MEAM (force field) predicts that Co₃Cu₂ (Immm, orthorhombic) (remark: without LO-TO splitting) has a highest phonon wavenumber at q = 0 (without LO–TO splitting) of 255 1/cm.

DFT-PBE predicts that Lu (P63/mmc) (-1.5% uniaxial strain along [0001]) (remark: without LO-TO splitting) has a highest phonon wavenumber at q = 0 (without LO–TO splitting) of 129 1/cm.

RPBE predicts that In2GaPAs2 (P3m1) (remark: without LO-TO splitting) has a highest phonon wavenumber at q = 0 (without LO–TO splitting) of 318 1/cm.

DFT-PBEsol predicts that ordered AlP₀.₅As₀.₅ (P3m1, trigonal) (ε = -2.4% along [0001], all other strain components zero) (remark: without LO-TO splitting) has a highest phonon wavenumber at q = 0 (without LO–TO splitting) of 430 1/cm.